Computed values

Q: What does r²SCAN molecular dynamics give for the recoil ejection of SiF3 from the surface of Si(111), with one H on each top Si atom, then modified (added HF: 2.6 per nm²) (kick along the outward normal to the group SiF3 as a whole, which has 1 Si-Si bond to the surface and whose Si lies 0.65 Å below the highest atom, 1.15 nm² cell at 0 K, one trajectory after a recoil of 5.535 eV)?
A: The F_restoring on SiF₃ at t = 14.8 fs is 2.15 eV/Å, the F_restoring on SiF₃ at t = 31.3 fs is 2.31 eV/Å, the F_restoring on SiF₃ at t = 50.8 fs is 1.96 eV/Å, the F_restoring on SiF₃ at t = 73.3 fs is 1.63 eV/Å and the F_restoring on SiF₃ at t = 103.3 fs is 0.81 eV/Å.